DFT results

Crystal  Space group  System  Method  Nearest-neighbour distance d_NN of C (neighbour: As), charge +1 [Å]  C dopant offset from the lattice site at q = +1 [Å]  Nearest-neighbour distance d_NN of C (neighbour: As), charge 0 [Å]  C dopant offset from the lattice site at q = 0 [Å]  Nearest-neighbour distance d_NN of C (neighbour: As), charge -1 [Å]  C dopant offset from the lattice site at q = -1 [Å]
ordered In0.25Al0.75As  P-43m, No. 215  C_{Al}, ordered alloy  HSE06 hybrid DFT  2.10  0.02  2.15  0.01  2.21  0.01